DFT results

Crystal  Case  Theory  Remark  Shortest Si–C bond length [Å]  Maximum Si–C bond length [Å]  Si–Cl bond length to the adsorbate [Å]
non-passivated (11-20) surface of 4H-SiC  surface Si atom (bonded to 3 C, and to Cl of the adsorbate; 0.1 Å below the adsorbate-free surface's top heavy atom) beside intact adsorbed SiMe3Cl, coverage = 0.93/nm2  r²SCAN+rVV10  at best metastable, as a reacted form is lower  1.79  1.88  2.36